monoclinic SrLaAgZn in #8 was studied in HSE06, where its DOS near EF (about ±0.4 eV) equals 0.746 states/eV per atom.
monoclinic SbTeSe4 in #5 was studied in HSE06+D3(BJ), where its DOS near EF (about ±0.4 eV) equals 0.305 states/eV per atom.
Within r2SCAN, monoclinic Sc3TiN4 in #13 is found to have a DOS near EF (about ±0.4 eV) of 0.216 states/eV per atom.
Pd4CoNiIn6 in I4/mmm was studied in HSE06, where its DOS near EF (about ±0.4 eV) equals 0.237 states/eV per atom, its near-EF spin polarization equals -3.37 % and its largest on-site spin moment equals 1.912 μ_B.